With r²SCAN on r²SCAN+rVV10 geometries, we obtain for an Al atom (in CH3Al; bonded to C, and to 3 Si of the surface) of reacted AlHMe2 (split into CH4Al (on Si) and CH3 (on Si)) on bare Si(100), with buckled dimers (p(2×2)) (coverage 0.85 per nm²) (remark: other products may be lower) a ground-state partial charge on Al from Bader analysis of 1.96 e, a Bader charge on Al in the core-hole state, including the charge of the hole of 1.00 e and a Bader electrons gained by the adsorbate upon core-hole creation (overestimates the charge transfer) of 1.67.
Calculations on a Hf atom (bonded to 7 O at 2.03 to 2.82 Å; 3.0 Å from the defect's centre; 2.8 Å into the amorphous HfO2 from the electrode's outer plane) at F on N's site (in the electrode's outer plane) in a stack of TiN(001)/a-HfO$_{2}$/TiN(001) (+5.2 O/nm²) with LAK ΔSCF on r²SCAN geometries (remark: atoms' shifts narrowly missed their lab check; one small model of the interface; the stack has a lower, rebuilt form; includes a wider rearrangement of the stack; atoms move off their sites; a final state screened by an electron from the metal, up to 1 eV under the poorly screened one; the shift's zero is unsure by a few tenths of an eV; the frozen core made Hf's shifts 21% too large in test molecules) yield a Hf 4f XPS peak shift toward higher binding energy relative to the mean line of defect-free a-HfO$_{2}$ at 3–5.5 Å from the metal of 0.31 eV.
With r²SCAN-D4//PBE0-D3(BJ), we obtain for the gas-phase reaction HfCp2Me2 + H2O → HfCpMe2(OH) + CpH (remark: not checked against measurements) a heat of reaction at 298 K (ΔH, negative if exothermic) of 12.6 kJ mol⁻¹.
Calculations on the F-N pair (F$_{\mathrm{O}}$–N$_{\mathrm{O}}$) in InGaZnO$_{4}$ [P2/m, No. 10] (with its cations ordered, in its lowest form at each charge) with DD-r²SCAN (remark: the pair may not be bound; the supercell may bias an open shell's anisotropy; not checked against measurements) yield a linear strain dependence of the formation energy under in-plane biaxial tension on (001), defect charge +3, Fermi level pinned at the valence band edge of 90 meV/% and a formation energy strain slope, uniaxial tension ∥ [100], q = +3, E$_{F}$ − E$_{VBM}$ = 0 of -4 meV/%.
With rev-vdW-DF2, we obtain for the reaction MoHCp(CO)* → MoH(CO)* + (Cp)* on Mo(110) (remark: this method missed its lab check; the barrier may be too low, as DFT didn't follow the whole path; a much lower path may exist) an activation energy (E$_{a}$) relative to the adsorbed reactant state of 1.60 eV.
With rev-vdW-DF2 with spin-orbit coupling, we obtain for a 4-layer stack of BN in Ab Bc Cb Ac stacking (sites lettered from the bottom, anions in capitals) (remark: not checked against measurements) a wavefunction weight on layer 1 from the bottom at the conduction band edge E$_{c}$ of 9 %, a wavefunction weight on layer 2 from the bottom at the conduction band edge E$_{c}$ of 41 %, a wavefunction weight on layer 3 from the bottom at the conduction band edge E$_{c}$ of 41 % and a wavefunction weight on layer 4 from the bottom at the conduction band edge E$_{c}$ of 9 %.
With RPBE on r²SCAN+rVV10 geometries, we obtain for one iridium atom on an unsupported, defect-free monolayer of GaSe (remark: not checked against measurements; may not be converged; assumes that the spin changes freely) a through-plane migration barrier across the sheet from the deepest site of 3.58 eV.
Calculations on dissociative electron attachment to gas-phase C$_{2}$H$_{5}$I yielding C$_{2}$H$_{5}$⁻ + I (parent molecule: iodoethane) with PBE0-D3(BJ)//ωB97X-D3(BJ) (remark: not checked against measurements) yield a 0 K thermochemical limit for the reaction of 2.71 eV.
Calculations on N$_{2}$ at the OH-terminated 4H-SiC(0001) surface, one OH per topmost Si (coverage 1.02 per nm², intact) with rev-vdW-DF2//r²SCAN+rVV10 (remark: not checked against measurements; an idealized termination) yield an adsorption energy (negative if bound) of -0.09 eV.
Calculations on the gas-phase dissociative electron attachment e⁻ + Zr(NMe2)(OH)2 → Zr(NMe2)(OH)⁻ + OH with CCSD(T)//ωB97X-D3(BJ) (remark: not checked against measurements) yield a 0 K thermochemical limit for the reaction of 5.19 eV.
With ωB97X-D3(BJ), we obtain for the reactant complex of the gas-phase ligand exchange Al(CH3CH(CH3)O)(CH3)2 + Zn(C2H5)2 → Al(CH3CH(CH3)O)(C2H5)(CH3) + Zn(C2H5)(CH3) (singlet) an Al-C bond length (bond that breaks during the reaction) of 1.97 Å, a MBO of the Al–C bond that breaks in the reaction of 1.11, a Zn-C bond length (bond that breaks during the reaction) of 2.18 Å, a MBO of the Zn–C bond that breaks in the reaction of 0.50, an Al–C distance (bond formed in the reaction) of 2.14 Å and a bond order (Mayer) of the Al–C bond formed on going from reactants to products of 0.57.
With r²SCAN-D4/SMD//B3LYP-D4, we obtain for the aqueous reaction of HF with Si(NH$_{2}$)(OH)$_{2}$–NHSiH$_{3}$ (a molecular model of silicon nitride) to cleave the Si–N linkage (3 further explicit waters, etchant at 1 mol/L, associative path) (remark: this method missed its lab check; the change with temperature is unreliable; probably overstates the barrier, as another protonated group would leave first; ωB97M-V's Si-N barriers are far below those from measured etch rates) a log10 of the Eyring rate constant per bond (s⁻¹) at 80 °C and 1 M etchant of 5.9.
Calculations on Ti on Hf's site in monoclinic HfO2 [P21/c] (net spin 1 μB at charge +1 and 0 μB at charge 0) with DD-r²SCAN (remark: the host also self-traps holes; such values missed their lab check) yield a vertical absorption energy for exciting a valence band electron to the defect at charge +1 of 2.21 eV.
Calculations on InAs (F-43m) with a substitutional carbon concentration of 1.1×10²¹ cm⁻³ (6.25% of the arsenic sublattice) (periodic array of neutral dopants, at the undoped r2SCAN+rVV10 lattice, no spin-orbit coupling) with r2SCAN (remark: not checked against measurements; the doped cell's gap is inverted) yield a hole–dopant coupling strength (RMS matrix element × cell volume, Δk = 0.73 Å⁻¹, 0.26 eV from the VBM) of 23 eV Å³.
With HSE06-D3(BJ)//r²SCAN+rVV10 with a ωB97M-V cluster correction, we obtain for the etch step (*Ge)(*Si)SiCl2 → the surface without it + SiCl2(g) (SiCl2 leaving; once the site has reacted with 1 Cl2) on Si$_{0.5}$Ge$_{0.5}$(100)-(2×1), with one Cl on each dimer atom (1.22 nm² cell) (remark: r2SCAN+rVV10 missed its lab check on desorption; includes the strain of a crowded layer; one random arrangement of the alloy) a reaction energy with the separated products as the final state of 1.98 eV and an energy change on desorption of the gaseous product of 0.35 eV.
With ωB97M-V without VV10//ωB97X-D3(BJ), we obtain for gaseous IrFCl2 (name: dichlorofluoroiridium) a total dipole moment of 1.50 D.
Calculations on SiHBr$_{3}$ on the Si-terminated (110) surface of Mo$_{3}$Si with RPBE//rev-vdW-DF2 (remark: the same calculation in rev-vdW-DF2 missed its lab check; some starts fell apart, so it may be short-lived) yield an adsorption energy E$_{ads}$ (negative = bound) of 0.36 eV and a formation energy referenced to gas-phase HBr, SiH$_{4}$ and H$_{2}$ of -1.70 eV.
Calculations on CH$_{3}$CNCH$_{2}$* dissociation to CH$_{3}$CNCH* + H* on the IrAl(110) surface exposing both Al and Ir with RPBE//rev-vdW-DF2 yield an activation energy (E$_{a}$) relative to the adsorbed reactant state of 0.28 eV.
Calculations on the Al-terminated θ-CuAl2(110) / about 5 Å of melt-quenched TiN / Al-terminated θ-CuAl2(110) junction (the lowest in energy of 3 small samples, listed from the bottom up, close-packed rows parallel) with PBEsol + Landauer transport (remark: the same calculation in r2SCAN missed its lab check on sharp joins of pure metals; a learned potential made the glass; the film has reacted with the leads; may not be converged) yield an area-normalized resistance of 3.49 fΩ m², an average reflection probability R of 76.1 % and a Landauer–Büttiker conductance per unit area of 0.2182 ×10¹⁵ S/m².
With HSE06, we obtain for a N interstitial defect in β-Ga$_{2}$O$_{3}$ [C2/m, No. 12] (net spin 2 μB at charge +1 and 1 μB at charge 0, in a metastable form at charge +1) (remark: the host also self-traps holes; such values missed their lab check) a FWHM at 0 K of the luminescence from hole capture by a centre of charge 0 of 0.57 eV.
Calculations on a surface Ru atom (bonded to 9 Ru, and to N of the adsorbate; 0.1 Å above the adsorbate-free surface's top heavy atom; one of 2 alike) beside intact adsorbed N2O on bare (0001)-oriented ruthenium surface (coverage 0.99 per nm²) with r²SCAN on r²SCAN+rVV10 geometries (remark: at best metastable, as a reacted form is lower) yield a ground-state partial charge on Ru from Bader analysis of 0.15 e and a Bader charge on Ru in the core-hole state, including the charge of the hole of -0.13 e.
Calculations on the reaction SiH3* + H* → SiH2* + H2(g) (elimination from an adsorbed fragment; the group's H leaves with the other site's H) at two bonded surface atoms (Ge-SiH3 and Ge-H) on otherwise H-passivated Ge(110) surface (1.36 nm² cell) with rev-vdW-DF2//r²SCAN+rVV10 (remark: not checked against measurements) yield a ΔE$_{rxn}$ (separated products, best site found) of 1.45 eV.
Calculations on an O atom (bonded to 2 Ga and 1 Zn at 1.82 to 1.99 Å) in amorphous In-Ga-Zn-O (In:Ga:Zn = 2:2:1) (defect-free, quenched sample 4) with r2SCAN (remark: such values missed their lab check; a learned potential made the glass) yield a ¹⁷O quadrupole coupling C_Q (eQV_zz/h) of 5.15 MHz and a η (EFG) of 0.63.
With rev-vdW-DF2, we obtain for a bilayer of WSSe (S-W-Se from the bottom) on MoSSe (Se-Mo-S from the bottom) in AbA CbC stacking (sites lettered from the bottom, anions in capitals, strained to a common lattice) (remark: not checked against measurements; sensitive to the choice of valence shells) a ΔE relative to AbA BaB stacking of 10.42 meV per unit cell and an interlayer spacing d (between the facing atomic planes) of 3.033 Å.
Calculations on polar orthorhombic (Pca21) ZrO2 with In on 6.25% of the cation sites and Ta on 6.25% of the cation sites (stress-free, one quasi-random Zr28In2Ta2O64 cell, single domain, axis 1 the long one and 3 along the polarization as counted from fluorite) with HSE06 (remark: not checked against measurements) yield a piezoelectric stress coefficient e$_{33}$ of -1.51 C/m², a piezoelectric stress coefficient e$_{31}$ of -2.47 C/m², a piezoelectric stress coefficient e$_{32}$ of -1.81 C/m², a piezoelectric stress coefficient e$_{15}$ of -0.37 C/m² and a piezoelectric stress coefficient e$_{24}$ of 0.63 C/m².
Calculations on the reaction Al* + 3 F* + Hacac(g) → AlF2(acac)(g) + HF(g) at the added Al atom (originally bonded to 5 F) on α-AlF$_{3}$(01$\bar{1}$2) with one extra AlF$_{3}$ formula unit (1.92 nm² cell) with rev-vdW-DF2//r²SCAN+rVV10 (remark: r2SCAN+rVV10 missed its lab check on which materials etch) yield an energy of the overall reaction per atom removed of 1.81 eV.
With DD-r²SCAN, we obtain for Be on Si's site in α-quartz SiO2 [P3221] (net spin 1 μB at charge -1 and 0 μB at charge -2) a configuration coordinate displacement ΔQ for the -1/-2 transition of 2.15 amu^½ Å and a largest shift in atomic position between the relaxed -1 and -2 charge states of 0.33 Å.
With scalar-relativistic LDA, we obtain for an isolated system of one neutral antimony atom and one neutral osmium atom (lowest electronic state found, relative to the separate atoms) (remark: not checked against measurements) a V(r = 0.4 Å) of 8398.3 eV, a V(r = 0.45 Å) of 5821.4 eV, a V(r = 0.5 Å) of 4169.6 eV, a V(r = 0.6 Å) of 2292.9 eV, a V(r = 0.7 Å) of 1312.8 eV and a V(r = 0.8 Å) of 772.9 eV.
Calculations on a Ga atom (bonded to 4 O; 3.24 Å from the defect) at an O vacancy holding one H (charge -1; as H on metal; the missing O was bonded to 1 In, 1 Ga and 1 Zn; nearest metals Zn at 1.5 Å, Ga at 1.6 Å, In at 2.4 Å, Ga at 3.1 Å and Zn at 3.3 Å) in amorphous In-Ga-Zn oxide (In:Ga:Zn = 1:3:2) with r2SCAN (remark: such values missed their lab check; a learned potential made the glass; the structure isn't a minimum in HSE06; metals trap two of the electrons, and in HSE06 such forms are almost never as stable as charge +1) yield a ⁷¹Ga quadrupolar coupling constant C_Q of -19.8 MHz and a η (EFG) of 0.71.
With r²SCAN with HSE06 band edges, we obtain for Mg replacing Ba in tetragonal BaTiO$_{3}$ (with the pure elements as reservoirs) (remark: the perfect host is probably unstable at 0 K; not checked against measurements) a defect formation energy at mid-gap of 2.35 eV and a most stable charge state with the Fermi level at midgap of 0.00 e.
With r2SCAN, we obtain for Cl interstitial in an amorphous In-Zn mixed oxide (In:Zn = 1:1 by moles of metal) (charge -1, as a chloride ion, with Cl bonded to In at 2.41 Å, Zn at 2.61 Å, Zn at 2.80 Å) (remark: a learned potential made the glass) a harmonic wavenumber of the highest localised defect vibration (host immobilised) of 320 cm⁻¹ and a Bader partial charge on that chlorine of -0.68 e.
Calculations on the vacancy-vacancy pair (V$_{\mathrm{La}}$–V$_{\mathrm{O}}$) in rhombohedral LaAlO$_{3}$ [R$\bar{3}$c, No. 167] (in its lowest form at each charge) with HSEsol (remark: rough, as the host's stress is far from linear; the supercell may bias an open shell's anisotropy; not checked against measurements) yield a P$_{min}$ (q = 0), lowest principal value of the elastic dipole tensor P$_{ij}$ (P > 0 for expansion) of -4.2 eV, a middle principal value of the elastic dipole tensor P$_{ij}$ at q = 0 (positive = expands the crystal) of -0.2 eV and an elastic dipole tensor, max. principal value (q = 0, > 0 for expansion) of 2.2 eV.